We ran r2SCAN with spin–orbit coupling on defect chalcopyrite zinc gallium selenide (I4̄) and found that its valence-band ΔSO is 0.38 eV, its spin splitting ΔEVB is 0.00 meV and its spin splitting of the conduction band is 0.00 meV.

We ran r2SCAN with spin–orbit coupling on Cs3BrCl2 (P-3m1) and found that its valence-band ΔSO is 0.42 eV, its spin splitting ΔEVB is 0.00 meV, its VB spin-splitting coefficient α is 0.00 eV Å, its spin splitting of the conduction band is 0.00 meV and its linear spin-splitting coefficient of the conduction band is 0.00 eV Å.

We ran r2SCAN with spin–orbit coupling on Tl2SI6 (Fm-3m) and found that its valence-band ΔSO is 0.60 eV, its spin splitting ΔEVB is 0.00 meV, its VB spin-splitting coefficient α is 0.00 eV Å, its spin splitting of the conduction band is 0.00 meV and its linear spin-splitting coefficient of the conduction band is 0.00 eV Å.

We ran r2SCAN with spin–orbit coupling on Br₂HLaO (P2₁/m) and found that its valence-band ΔSO is 0.49 eV, its spin splitting ΔEVB is 0.00 meV, its VB spin-splitting coefficient α is 0.00 eV Å, its spin splitting of the conduction band is 0.00 meV and its linear spin-splitting coefficient of the conduction band is 0.00 eV Å.

When half-Heusler LuNiSb is calculated with r2SCAN with spin–orbit coupling, the valence-band ΔSO is 0.056 eV, the spin splitting ΔEVB is 0.00 meV, the spin splitting of the conduction band is 0.00 meV and the linear spin-splitting coefficient of the conduction band is 0.10 eV Å.

We ran r2SCAN with spin–orbit coupling on Y2Te3 (C2/m) and found that its valence-band ΔSO is 0.93 eV, its spin splitting ΔEVB is 0.00 meV, its VB spin-splitting coefficient α is 0.00 eV Å, its spin splitting of the conduction band is 0.00 meV and its linear spin-splitting coefficient of the conduction band is 0.00 eV Å.

When rock-salt calcium polonide is calculated with r2SCAN with spin–orbit coupling, the valence-band ΔSO is 2.73 eV, the spin splitting ΔEVB is 0.00 meV, the VB spin-splitting coefficient α is 0.00 eV Å, the spin splitting of the conduction band is 0.00 meV and the linear spin-splitting coefficient of the conduction band is 0.00 eV Å.

When Ba₂CaSe₃ (P3̄m1) is calculated with r2SCAN with spin–orbit coupling, the valence-band ΔSO is 0.40 eV, the spin splitting ΔEVB is 0.00 meV, the VB spin-splitting coefficient α is 0.00 eV Å, the spin splitting of the conduction band is 0.00 meV and the linear spin-splitting coefficient of the conduction band is 0.00 eV Å.

We ran r2SCAN with spin–orbit coupling on Mg3CdSe4 (P-43m) and found that its valence-band ΔSO is 0.37 eV, its spin splitting ΔEVB is 0.00 meV and its spin splitting of the conduction band is 0.00 meV.

We ran r2SCAN with spin–orbit coupling on AlCoRuTi (F4̄3m) and found that its valence-band ΔSO is 0.046 eV, its spin splitting ΔEVB is 0.00 meV and its spin splitting of the conduction band is 0.00 meV.

When Ba₃NP (P6₃/mmc) is calculated with r2SCAN with spin–orbit coupling, the valence-band ΔSO is 0.11 eV, the spin splitting ΔEVB is 0.00 meV, the VB spin-splitting coefficient α is 0.00 eV Å, the spin splitting of the conduction band is 0.00 meV and the linear spin-splitting coefficient of the conduction band is 0.00 eV Å.

We ran r2SCAN with spin–orbit coupling on wurtzite aluminum antimonide (P6₃mc) and found that its valence-band ΔSO is 0.67 eV, its spin splitting ΔEVB is 0.00 meV, its spin splitting of the conduction band is 2 meV and its linear spin-splitting coefficient of the conduction band is 0.28 eV Å.

When CuGa₄InTe₈ (P4̄2m) is calculated with r2SCAN with spin–orbit coupling, the valence-band ΔSO is 0.52 eV, the spin splitting ΔEVB is 0.00 meV, the VB spin-splitting coefficient α is 0.24 eV Å, the spin splitting of the conduction band is 30 meV and the linear spin-splitting coefficient of the conduction band is 0.70 eV Å.

We ran r2SCAN with spin–orbit coupling on CdSe (cadmium selenide) (P6₃/m) and found that its valence-band ΔSO is 0.32 eV, its spin splitting ΔEVB is 0.00 meV, its VB spin-splitting coefficient α is 0.00 eV Å, its spin splitting of the conduction band is 0.00 meV and its linear spin-splitting coefficient of the conduction band is 0.00 eV Å.

When MgZnSe2 (Pmn21) is calculated with r2SCAN with spin–orbit coupling, the valence-band ΔSO is 0.36 eV, the spin splitting ΔEVB is 0.00 meV, the VB spin-splitting coefficient α is 0.06 eV Å and the spin splitting of the conduction band is 0.00 meV.

When BaH₆IrNa (F4̄3m) is calculated with r2SCAN with spin–orbit coupling, the valence-band ΔSO is 0.56 eV, the spin splitting ΔEVB is 0.00 meV, the spin splitting of the conduction band is 6 meV and the linear spin-splitting coefficient of the conduction band is 0.18 eV Å.

When MgBeTe2 (I-42d) is calculated with r2SCAN with spin–orbit coupling, the valence-band ΔSO is 0.87 eV, the spin splitting ΔEVB is 0.00 meV and the spin splitting of the conduction band is 0.00 meV.

We ran r2SCAN with spin–orbit coupling on AuLaSe₃Sr (Cmcm) and found that its valence-band ΔSO is 0.16 eV, its spin splitting ΔEVB is 0.00 meV, its VB spin-splitting coefficient α is 0.00 eV Å, its spin splitting of the conduction band is 0.00 meV and its linear spin-splitting coefficient of the conduction band is 0.00 eV Å.

We ran r2SCAN with spin–orbit coupling on Cd₃Ga₂Te₆ (C2) and found that its valence-band ΔSO is 0.77 eV, its spin splitting ΔEVB is 22 meV, its VB spin-splitting coefficient α is 0.29 eV Å, its spin splitting of the conduction band is 0.00 meV and its linear spin-splitting coefficient of the conduction band is 0.15 eV Å.

When RbLiBeTe2 (I-4m2) is calculated with r2SCAN with spin–orbit coupling, the valence-band ΔSO is 0.84 eV, the spin splitting ΔEVB is 0.00 meV and the spin splitting of the conduction band is 0.00 meV.

When Ra2SeS (R-3m) is calculated with r2SCAN with spin–orbit coupling, the valence-band ΔSO is 0.40 eV, the spin splitting ΔEVB is 0.00 meV, the VB spin-splitting coefficient α is 0.00 eV Å, the spin splitting of the conduction band is 0.00 meV and the linear spin-splitting coefficient of the conduction band is 0.00 eV Å.

When ordered ZnSe₀.₅S₀.₅ (P3m1) is calculated with r2SCAN with spin–orbit coupling, the valence-band ΔSO is 0.27 eV, the spin splitting ΔEVB is 0.00 meV and the spin splitting of the conduction band is 0.00 meV.

We ran r2SCAN with spin–orbit coupling on Ba₂GaNbO₆ (Fm3̄m) and found that its valence-band ΔSO is 0.018 eV, its spin splitting ΔEVB is 0.00 meV, its VB spin-splitting coefficient α is 0.00 eV Å, its spin splitting of the conduction band is 0.00 meV and its linear spin-splitting coefficient of the conduction band is 0.00 eV Å.

We ran r2SCAN with spin–orbit coupling on InLi₂S₄Tl (I4̄) and found that its valence-band ΔSO is 0.073 eV, its spin splitting ΔEVB is 0.00 meV and its spin splitting of the conduction band is 0.00 meV.